Cu2TlBr8 (P-1, No. 2) / DFT-HSE06 / computed least direct gap 1.47 eV / computed band gap with spin-orbit coupling 1.38 eV